Task: estimate the DD-PBE0 on HSE06 geometries result for an Ag(Al) center in corundum (Al₂O₃) (q = -1, S = 1/2, approximately C1 symmetry).
Answer: total spin population on the Ag atoms 0.57 electrons, total spin population on the Al atoms -0.01 electrons and total spin population on the O atoms 0.44 electrons

Q: What does PBEsol on HSE06 geometries give for an Ag(Ti) center in rutile TiO₂ (-2 charge state, S = 1/2, approximate C2h symmetry)?
A: The total spin population on the Ag atoms is 0.41 electrons, the total spin population on the O atoms is 0.51 electrons and the total spin population on the Ti atoms is 0.08 electrons.

Task: estimate the r2SCAN on HSE06 geometries result for an Ag(Si) center in 4H-SiC (4H, +1 charge state, spin-1, on the h site of Si, approximate C1 symmetry).
Answer: total spin population on the Ag atoms 0.29 electrons, total spin population on the C atoms 1.59 electrons and total spin population on the Si atoms 0.12 electrons